Calculated properties

We ran DFT (r2SCAN) on Sc2RhAu2 (I4/mmm, No. 139) and found that its ΔEf is -0.89 eV/atom.